First-principles data

CaH2O2 [P-3m1] / PBE0 / calculated minimum vertical band gap: 6.757 eV